DFT results

With r²SCAN+rVV10, we obtain for an undercoordinated In with one dangling bond, two bonds to P and one to O near the interface of Al₂O₃-capped, In-terminated InP(001) (0.5 Å into the InP from interface 1, the upper cation-terminated (001) face of InP against Al2O3, total charge 0, reaction: In• + HCl → In-Cl + H) (remark: one path at one site in one model; the released atom ends up bonded, not free; a higher saddle may be missing; not checked against measurements) an ETS relative to neutral DB + HCl(g) of 0.12 eV.